DFT results

1. Mo3 V5 (space group Cmmm, #65): PBEsol bulk modulus 228 GPa